First-principles data

Q: What does r2SCAN give for CHfTa₂ (Cmmm)?
A: The near-Fermi-level density of states (DOS, window half-width ≈ 0.2 eV) is 0.492 states/eV per atom and the mean Fermi speed is 4.348 10⁵ m/s.

Q: What does r2SCAN give for Zr2Ta2NbFe (C2/m) (remark: doubtful: the average over energy may be far from the value at the Fermi level itself, and can even change the other way)?
A: The near-Fermi-level density of states (DOS, window half-width ≈ 0.2 eV) is 0.809 states/eV per atom.

Q: What does MS0 give for Mo₄NbTa₂W₂ (C2/m)?
A: The near-Fermi-level density of states (DOS, window half-width ≈ 0.2 eV) is 0.428 states/eV per atom.

Task: estimate the PBEsol result for Co₄Fe₃Pd (Pm).
Answer: near-Fermi-level density of states (DOS, window half-width ≈ 0.2 eV) 0.866 states/eV per atom, spin polarization around the Fermi energy -63.30 % and maximum atom-resolved spin moment 2.649 μB